{"compound": "WRhCu4", "space_group": "F-43m", "method": "LDA", "calculated band gap [eV]": 0.00}
{"compound": "Ta2AsPO10", "space_group": "P-4m2", "method": "r2SCAN", "remark": "doubtful: two programs disagree under PBEsol", "calculated band gap [eV]": 4.10}
{"compound": "rock salt magnesium selenide", "space_group": "Fm-3m", "system": "pressurized to 4.5 GPa", "method": "r2SCAN", "calculated band gap [eV]": 2.55, "measured": "MgSe (zinc blende, F-43m) at ambient pressure: band gap = 4.05 eV (300 K)"}
{"compound": "Cu2HgIn2Se5", "space_group": "Cm", "method": "N12-SX", "calculated band gap [eV]": 0.35}
{"compound": "Be2SSe", "space_group": "P-4m2", "method": "r2SCAN", "calculated band gap [eV]": 2.98}
{"compound": "GeSi3", "space_group": "P-4m2", "system": "pressurized to 3 GPa", "method": "PBEsol", "calculated band gap [eV]": 0.19}
{"compound": "AgGaSTe", "space_group": "I2_12_12_1", "system": "cell parameters taken from AgInSTe", "method": "LC-ωPBE", "calculated band gap [eV]": 5.58}
{"compound": "Zn5MgS6", "space_group": "C2/m", "method": "HSE06", "calculated band gap [eV]": 1.25}